Simulation summary

We ran r2SCAN+rVV10 on an O atom (bonded to 2 Ta of the surface; one of 2 alike) of reacted O3 (split into 3 × O (on Ta)) on clean, distorted cubic TaN(100) surface (coverage = 0.65/nm2) (remark: the thin slab distorts; the surface is metastable, as it has a lower form; other products may be lower) and found that its min. O-Ta bond length (to surface) is 1.92 Å, its longest adsorbate–surface O–Ta bond is 1.98 Å and its vertical position with respect to the top non-H surface atom prior to adsorption is 1.4 Å.